Calculated properties

diffusion of the pair of substitutional Sb and a vacancy on Si sites along the coincidence interface of tetragonal MoSi2(110) with N-terminated TiN(111), matched at 4:9 surface cells, rotated by 0.1°, TiN strained by 0.9% and 0.6% by DFT-r2SCAN (remark: this method missed its lab check; an idealized interface) → energy change on moving the defect from bulk MoSi₂ to the boundary (negative if energetically favourable) -1.83 eV